DFT results

With r²SCAN, we obtain for the recoil ejection of SiH3 from the surface of initially bare Si(100), with buckled dimers (p(2×2)), then modified (added H: 13.5 per nm²) (kick along the outward normal to the group SiH3 as a whole, which has 1 Si-Si bond to the surface and whose Si lies 0.90 Å below the highest atom, 1.18 nm² cell at 0 K) (remark: Bader's method divides the host's own bonds unreliably) a pre-kick Bader charge of the kicked Si of 1.96 e and an average Bader charge on the bonded Si neighbours prior to recoil of 0.59 e.